compound, space group, system, theory, remark, quadrupole coupling eQVzz/h of ¹¹⁵In [MHz], net spin on the atom (in its Voronoi cell) [electrons]
cubic In2O3, -, "Mo-on-In substitution (Mo_In), charge +2, spin 1/2, on the In site with 6 O at a mean 2.19 Å, about C2 symmetry, nucleus: In with 6 O at 2.14 to 2.42 Å, 3.43 Å from the atom with the most spin, mean of 2 alike", PBEsol on HSE06 geometries, -, 208, 0.004
monoclinic HfO2, -, "In–Ta defect pair (In_Hf–Ta_Hf), charge -1, spin 1/2, about C1 symmetry, nucleus: In with 7 O at 2.11 to 2.41 Å, part of the defect, 3.27 Å from the atom with the most spin", PBEsol on HSE06 geometries, -, 77.3, 0.011
InGaZnO4, P2/m, "W on In's site next to a vacancy of Zn, Ga and Zn ordered in rows, charge 0, spin 1/2, on the In site with 6 O at a mean 2.19 Å, about C1 symmetry, nucleus: In with 6 O at 2.16 to 2.21 Å, 3.48 Å from the atom with the most spin", DD-PBE0 on HSE06 geometries, sensitive to the k-mesh, 161, 0.004